DFT results

Compound & Space group & Case & Method & Number of carbon vacancies remaining & Number of silicon vacancies remaining & Final N$_{int}$ + N$_{off}$-site + N$_{antisite}$ & Number of atoms that replaced another atom of the same element & Final distance of the primary recoil atom from its original lattice site [Å] \\
\hline
SiC & P6$_{3}$mc, #186 & struck C lattice atom, 4H structure, 0 K, supercell of 192 atoms, struck atom 4-fold coordinated by Si on one of the symmetry-distinct sites, initial kinetic energy 32.6 eV, directed ≈3° from [10-10] and 59° from the line to a bonded atom, aimed 0.7 Å wide of the Si atom 3.5 Å down the path, one simulation & r2SCAN molecular dynamics & 1 & 0.00 & 2 & 0.00 & 5.7 \\